| crystal | symmetry | case | functional | remark | result |
|---|---|---|---|---|---|
| MoSi2 | I4/mmm | free-standing 1.17 nm thick (001) film, 9 atomic layers, both faces Si-terminated and cut 1.29 Å above the next Mo layer, with 9.7 Cl atoms/nm² adsorbed in an ordered layer on the top face, 300 K, current along [010] | RPBE on rescaled r2SCAN geometries | not checked against measurements; the adsorbed atoms are so close that they probably repel and overlap | ballistic conductance per width G/W at -0.2 eV relative to the Fermi level 6.06 G₀/nm; ballistic conductance per width G/W at -0.1 eV relative to the Fermi level 5.38 G₀/nm; ballistic conductance per width G/W at +0.1 eV relative to the Fermi level 5.80 G₀/nm; ballistic conductance per width G/W at +0.2 eV relative to the Fermi level 6.05 G₀/nm |
| a-HfO2 with a surface OH coverage of 6.7 per nm² | - | trimethoxy(propyl)silane adsorbed, cell footprint 1.19 nm², gas pressure set to 10 Pa | transition-state theory on ωB97M-V//r2SCAN+rVV10 | not checked against measurements; one patch of a glass that a learned potential made | common logarithm of the fraction of sites occupied by the intact molecule at equilibrium at 250 °C, disregarding reactions -1.5 |
| the reaction AlH(CH3)2Br* → Al(CH3)2Br* + H* on Al-terminated Al3Ti(110) | - | - | r2SCAN+rVV10//rev-vdW-DF2 | this method puts whole depositions too far uphill; an adsorbate has partly split | ΔE_rxn (species adsorbed separately) 0.20 eV |
| loss of one H atom from adsorbed CH3CHCH2N(CH3)CH3 to the Ni/Si-terminated NiSi(111) surface, leaving CH3CCH2N(CH3)CH3* and H* | - | - | r2SCAN+rVV10//rev-vdW-DF2 | the same calculation in rev-vdW-DF2 missed its lab check | activation energy from the adsorbed reactant 1.17 eV |
| oxo-transfer reaction RhCl(PF3) + N2O → RhOCl(PF3) + N2 in the gas phase | - | - | CCSD(T)//ωB97X-D3(BJ) | the same calculation in ωB97M-V missed its lab check on activation energies; its basis overbinds saddles with such heavy atoms, so the barrier is probably too low | activation enthalpy ΔH‡ at 298 K for the triplet pathway from isolated reactants 89.4 kJ/mol |
| atomic zinc overlayer on the rhodium (111) surface | - | periodic surface cell of 1.01 square nanometres | rev-vdW-DF2 | at best metastable in rev-vdW-DF2; lies above a mixture of thinner and denser layers in rev-vdW-DF2 | work function at a coverage of 17.9 per nm² 4.55 eV; average net Bader charge on each adsorbate at 17.9 nm^-2 0.12 e |
| the aqueous cleavage of the Si-Si bond of SiF3-SiH3 (a cluster model of silicon) by OH⁻ | - | 3 further explicit waters, etchant at 1 mol/L, associative path | LC-ωPBE-D3(BJ)/SMD//B3LYP-D4 | this method missed its lab check; no saddle was found, so a constrained structure stands in for it | Gibbs free energy change at 25 °C from the separated reactants to transition state 1 (Si-O bond-forming step) 45.7 kJ/mol |
| the gas-phase dissociation Ti(NEtMe)2⁻ → Ti(NEtMe) + NEtMe⁻ | - | - | ωB97M-V//ωB97X-D3(BJ) | not checked against measurements; spin-contaminated; a ground state's spin is unsure | reaction energy for dissociation at 0 K 3.29 eV |
| TiN (titanium nitride) | #225 | (110) cleavage, separated between two adjacent mixed Ti–N layers, originally 1.50 Å apart | r2SCAN meta-GGA | - | number of broken bonds per unit area 31.6 per nm²; longitudinal modulus along the plane normal 564 GPa |
| Si (silicon) | - | Ti_i, charge +2, spin 1, about C3v symmetry, nucleus: Si with 4 Si at 2.34 to 2.36 Å, 4.82 Å from the atom with the most spin, mean of 3 alike | PBEsol on HSE06 geometries | the isotropic part lacks core polarization | isotropic part of the ²⁹Si hyperfine tensor -10.0 MHz; ²⁹Si anisotropic hyperfine parameter b (with A∥ = a + 2b) -0.69 MHz |
| h-boron nitride | - | O_i | HSE06 hybrid DFT | a further charge may be stable; a lower state may be missing; this method missed its lab check | maximum stable charge state, q_max 0.00 e; lowest stable charge state q -2 e |
| Mo3Si (trimolybdenum silicide) | #223 | W_Mo | DFT (PBEsol) | not checked against measurements | formation energy above that of the most favorable W site, at the Mo-rich extreme where the formation energy of a native defect falls to zero 0.37 eV; formation energy above that of the most favorable W site, at the Si-rich extreme where the formation energy of a native defect falls to zero 0.00 eV; formation energy above that of the most favorable W site, for chemical potentials at the middle of their allowed range 0.00 eV |
| gas-phase reaction CH3CH(CH3)CH3 → CH3CHCH3 + CH3 | - | - | a collision-limit estimate on ωB97M-V//PBE0-D3(BJ) with Lindemann falloff | not checked against measurements | log₁₀ k_ub (s⁻¹), upper bound at T = 300 °C and p(N2) = 100 Pa -13.6 |
| a rearranged form of hydroxylated hexagonal La2O3(0001), with OH, after adsorbing 6.7 HF per nm² | - | 1.20 nm² cell | RPBE//r2SCAN+rVV10 | a rebuilt layer, which a real surface needn't reach | surface-modification-induced change in vacuum level relative to the electrostatic potential at the slab center 1.01 eV |
| the reaction SiH4* + Cl* → SiH3* + HCl* on Mo(110) precovered with 8.9 Cl per nm² | - | 1.12 nm² cell | rev-vdW-DF2 | not checked against measurements; an adsorbed state may be short-lived; it may split as it lands; the layer rearranges into a higher form than its reference, and a lower one may exist | ΔE_rxn (species adsorbed separately) 0.78 eV |
| gas-phase dissociation TiCpH2 → TiCpH + H | - | - | r2SCAN-D4//ωB97X-D3(BJ) | not checked against measurements | bond strength (BDE, 0 K) 2.45 eV |
| germanium (100)-(2×1) with a single chlorine on each dimer atom | - | etch step (*Ge)2(*GeCl)GeCl + H(g) → (*Ge)2GeHCl + *GeCl• (H• breaking the Ge-Ge dimer bond), in-plane supercell area: 1.28 nm2 | r2SCAN+rVV10 | not checked against measurements; the radical is already chemically bound | adsorption energy before reaction (negative if bound) -0.54 eV |
| β-Si3N4(0001) with 6.0 Si-H and 6.0 NH per nm² | - | reaction Si-H* + BuSH → Si-SBu* + H2 (BuSH = butanethiol), 1.50 nm² cell, gas at 10 Pa | transition-state theory on r2SCAN+rVV10 | this method missed its lab check on sticking probabilities | log10(r_net / s⁻¹) per site at 150 °C, competing reactions neglected -18.5; log10(r_net / s⁻¹) per site at 250 °C, competing reactions neglected -15.2; log10(r_net / s⁻¹) per site at 350 °C, competing reactions neglected -12.9; log10(r_net / s⁻¹) per site at 450 °C, competing reactions neglected -11.2 |
| Ir(111), with a quarter layer of O in fcc hollows (2×2) | - | C atom (bonded to 2 H, C and S) of intact adsorbed EtSH, coverage 0.98 per nm² | r2SCAN ΔSCF on r2SCAN+rVV10 geometries | not checked against measurements | core-level C 1s binding-energy shift (relative to C bonded to 2 H, C and S in gaseous EtSH, after adding the adsorbate-free surface's work function) -1.03 eV; initial-state part of the C 1s shift (relative to C bonded to 2 H, C and S in gaseous EtSH, after adding the adsorbate-free surface's work function) 1.36 eV; final-state (screening) part of the C 1s shift (relative to C bonded to 2 H, C and S in gaseous EtSH, after adding the adsorbate-free surface's work function) -2.39 eV |
| gaseous ZnMe(SMe) | - | name: (methanethiolato)(methyl)zinc | binary-encounter-Bethe (BEB) theory on Hartree-Fock orbitals with an ωB97M-V threshold | not checked against measurements | total electron ionization cross section at 70 eV 12.6 Å²; total electron ionization cross section at 100 eV 12.1 Å²; total electron ionization cross section at 200 eV 9.67 Å²; total electron ionization cross section at 500 eV 5.85 Å²; total electron ionization cross section at 1000 eV 3.64 Å² |
| TiSi | Pnma | off-center F on Si's site | r2SCAN meta-GGA | not checked against measurements | formation energy above that of the most favorable F site, at the Ti-rich extreme where the formation energy of a native defect falls to zero 0.00 eV; formation energy above that of the most favorable F site, at the Si-rich extreme where the formation energy of a native defect falls to zero 1.52 eV; formation energy above that of the most favorable F site, for chemical potentials at the middle of their allowed range 0.00 eV |
| substitutional Mn on the Al site at the Σ3 (111)[1-10] symmetric tilt grain boundary of CsCl-type RhAl | - | areal solute density 1/0.61 nm⁻² | r2SCAN meta-GGA | not checked against measurements; the fracture surfaces are metastable | Rice-Wang ΔW_sep per solute, most favorable free-surface site on either side of the fracture (< 0 embrittling) -0.09 eV; ΔW_sep (solute at its lowest-energy fracture-surface site) -0.02 J/m2; free-surface segregation energy ΔE_seg^FS in RhAl, relative to the solute on a substitutional bulk site, for the most stable site on either fracture surface (negative = segregation favored) -0.06 eV |
| dissociative (e,2e) reaction of gas-phase SnHI leading to neutral SnI and the H⁺ ion | - | - | PBE0-D3(BJ)//ωB97X-D3(BJ) | not checked against measurements | thermochemical threshold E_th(0 K) 16.02 eV |
| the gas-phase dissociative electron attachment e⁻ + SeH(OMe) → Se(OMe) + H⁻ | - | - | r2SCAN-D4//ωB97X-D3(BJ) | not checked against measurements | thermochemical threshold E_th(0 K) 2.21 eV |